Calculated properties

| Compound | Symmetry | Functional | Result |
|---|---|---|---|
| monoclinic Cs2RbVO4 | No. 11 | r²SCAN | hole mass along the b-axis 17 m_0; mh* (12° from c*) 26 m_0 |
| rhombohedral ordered Ga0.5Al0.5BO3 | No. 148 | r²SCAN | hole effective mass in the ab plane 1.9 m_0; c-axis hole effective mass 2.6 m_0 |
| monoclinic La2SnI8 | No. 12 | r2SCAN+rVV10 | mh* at 21° from [101] 0.74 m_0; hole mass along the b-axis 2.3 m_0; mh* at 30° from [10−1] 8.9 m_0 |
| BaSrNi4V4O16 | I-4c2 | r2SCAN+U | hole effective mass in the ab plane 15 m_0; c-axis hole effective mass 16 m_0 |